Computed values

We ran GGA-PBE on CdHg4S5 [I-4m2] (remark: without LO-TO splitting) and found that its maximum zone-center phonon frequency (no LO-TO splitting) is 257 1/cm.
We ran PET-OMat-S (machine-learned potential) on WPtNi [Imm2] (remark: without LO-TO splitting) and found that its maximum zone-center phonon frequency (no LO-TO splitting) is 220 1/cm.